formula; system; theory; remark; result
Cu(111) (clean surface); reaction Mo(PhEt)2 → Mo(PhEt)* + PhEt* (Mo(PhEt)2 = bis(ethylbenzene)molybdenum), in-plane cell area 1.48 nm², pressure of the gas 10 Pa; transition-state theory on rev-vdW-DF2//r2SCAN+rVV10; "this method missed its lab check on sticking probabilities; a by-product's leaving isn't counted; a structure isn't fully relaxed; crowded by its periodic images; the adsorbed molecule is an ion; the path was followed in a higher electronic state; the product can fall back, so it assumes a further step that takes 1 s; the saddle covers only part of the step"; "log10 of the site-normalized net reaction rate in s⁻¹ at 150 °C, with competing channels neglected -5.1; log10 of the site-normalized net reaction rate in s⁻¹ at 250 °C, with competing channels neglected -3.2; log10 of the site-normalized net reaction rate in s⁻¹ at 350 °C, with competing channels neglected -4.2; log10 of the site-normalized net reaction rate in s⁻¹ at 450 °C, with competing channels neglected -5.3"
a-Si3N4 (F: 4.3 nm⁻², NH: 4.3 nm⁻²); reaction N-H* + Hf(MeCp)2Me(OMe) → N-Hf(MeCp)2Me* + MeOH (Hf(MeCp)2Me(OMe) = methoxo(methyl)bis(methylcyclopentadienyl)hafnium), in-plane cell area 1.16 nm², pressure of the gas 10 Pa; transition-state theory on rev-vdW-DF2//r2SCAN+rVV10; "this method missed its lab check on sticking probabilities; its edge-sharing tetrahedra may be unusually reactive; one patch of a glass that a learned potential made; the slab has a lower form; with estimated vibrations"; "log10 of the site-normalized net reaction rate in s⁻¹ at 150 °C, with competing channels neglected -7.4; log10 of the site-normalized net reaction rate in s⁻¹ at 250 °C, with competing channels neglected -6.7; log10 of the site-normalized net reaction rate in s⁻¹ at 350 °C, with competing channels neglected -6.2; log10 of the site-normalized net reaction rate in s⁻¹ at 450 °C, with competing channels neglected -5.9"
clean TiN (100) facet; "reaction 2 PC4H10O3* → PC4H10O2* + PC4H9O3* + HO* at a full inhibitor layer of butylphosphonic acid (bound by BuPO3H2 → PC4H10O3* + ½ H2; 5.6 per nm²), 1.78 nm² of surface per supercell"; transition-state theory on rev-vdW-DF2//r2SCAN+rVV10; "r2SCAN+rVV10 missed its lab check on layers' densities and losses; faster ways of decomposing weren't searched; other bonds change too; the product can fall back, so it assumes a further step that takes 1 s; the products may lie far above their lowest places; with estimated vibrations"; "log10 of the site-normalized net reaction rate in s⁻¹ at 150 °C, with competing channels neglected -29.6; log10 of the site-normalized net reaction rate in s⁻¹ at 250 °C, with competing channels neglected -24.0; log10 of the site-normalized net reaction rate in s⁻¹ at 350 °C, with competing channels neglected -20.2; log10 of the site-normalized net reaction rate in s⁻¹ at 450 °C, with competing channels neglected -17.4"
amorphous Al2O3 surface bearing 7.2 OH groups per nm²; "reaction O-H* + WOCl4 → O-WOCl3* + HCl at a full inhibitor layer of aniline (bound by aniline + OH* → C6H6N* + H2O; 4.5 per nm²), less one molecule per cell,, in-plane cell area 1.11 nm², pressure of the gas 10 Pa"; transition-state theory on rev-vdW-DF2//r2SCAN+rVV10; "not checked against measurements; from a constrained structure, not a true saddle; one patch of a glass that a learned potential made; the slab has a lower form; the true top may be higher; with estimated vibrations"; "log10 of the site-normalized net reaction rate in s⁻¹ at 250 °C, with competing channels neglected -15.2; log10 of the site-normalized net reaction rate in s⁻¹ at 400 °C, with competing channels neglected -12.0; log10 of the site-normalized net reaction rate in s⁻¹ at 550 °C, with competing channels neglected -9.9"
W(110) (clean surface); "reaction C3H7O* + H2 → iPrOH + H* at a full inhibitor layer of isopropanol (bound by iPrOH → C3H7O* + ½ H2; 4.0 per nm²), in-plane cell area 1.48 nm², pressure of the gas 10 Pa"; transition-state theory on rev-vdW-DF2//r2SCAN+rVV10; "r2SCAN+rVV10 missed its lab check on layers' densities and losses; a barrierless path may exist; a higher saddle may lie on the way; the loss may only thin the layer"; "log10 of the site-normalized net reaction rate in s⁻¹ at 150 °C, with competing channels neglected -6.5; log10 of the site-normalized net reaction rate in s⁻¹ at 250 °C, with competing channels neglected -2.7; log10 of the site-normalized net reaction rate in s⁻¹ at 350 °C, with competing channels neglected -0.6; log10 of the site-normalized net reaction rate in s⁻¹ at 450 °C, with competing channels neglected 0.0"
Mo(110) (clean surface); "reaction Mo(cht)(CO)3 → Mo(cht)(CO)2* + CO* (Mo(cht)(CO)3 = tricarbonyl(cycloheptatriene)molybdenum) at a full inhibitor layer of acetic acid (bound by AcOH → C2H3O* + O* + ½ H2; 3.9 per nm²), in-plane cell area 1.54 nm², pressure of the gas 10 Pa"; transition-state theory on optB88-vdW//r2SCAN+rVV10; "not checked against measurements; a spectator ligand has slipped on or left its metal; a structure isn't fully relaxed; from a constrained structure, not a true saddle; the product can fall back, so it assumes a further step that takes 1 s; the top may be a constrained point on the way into the layer; with estimated vibrations"; "log10 of the site-normalized net reaction rate in s⁻¹ at 150 °C, with competing channels neglected -8.5; log10 of the site-normalized net reaction rate in s⁻¹ at 250 °C, with competing channels neglected -10.0; log10 of the site-normalized net reaction rate in s⁻¹ at 350 °C, with competing channels neglected -11.1"
amorphous HfO2 surface bearing 6.7 OH groups per nm²; "reaction C8H18O3P* + H2O → OctPO3H2 + OH* at a full inhibitor layer of octylphosphonic acid (bound by OctPO3H2 + OH* → PC8H17O3* + H* + H2O; 5.0 per nm²), in-plane cell area 1.19 nm², pressure of the gas 10 Pa"; transition-state theory on HSE06-D3(BJ)//r2SCAN+rVV10; "r2SCAN+rVV10 missed its lab check on layers' densities and losses; a higher saddle may lie on the way; an unconfirmed saddle; one patch of a glass that a learned potential made; other bonds change too; the loss may only thin the layer; the top comes before the co-reactant splits; with estimated vibrations"; "log10 of the site-normalized net reaction rate in s⁻¹ at 150 °C, with competing channels neglected -11.1; log10 of the site-normalized net reaction rate in s⁻¹ at 250 °C, with competing channels neglected -7.1; log10 of the site-normalized net reaction rate in s⁻¹ at 350 °C, with competing channels neglected -4.5; log10 of the site-normalized net reaction rate in s⁻¹ at 450 °C, with competing channels neglected -2.7"
Ru(0001) (clean surface); "reaction Ru(tmm)(CO)3 → Ru(tmm)(CO)2* + CO* (Ru(tmm)(CO)3 = tricarbonyl(trimethylenemethane)ruthenium) at a full inhibitor layer of pinacolborane (bound by HBpin → BC6H12O2* + ½ H2; 2.5 per nm²), in-plane cell area 1.57 nm², pressure of the gas 10 Pa"; transition-state theory on r2SCAN+rVV10; "not checked against measurements; from a constrained structure, not a true saddle; the final products' energy is unknown; the inhibitors move aside, over an unknown barrier; the top may be a constrained point on the way into the layer; with estimated vibrations"; "log10 of the site-normalized net reaction rate in s⁻¹ at 150 °C, with competing channels neglected -29.6; log10 of the site-normalized net reaction rate in s⁻¹ at 250 °C, with competing channels neglected -24.1; log10 of the site-normalized net reaction rate in s⁻¹ at 350 °C, with competing channels neglected -20.3"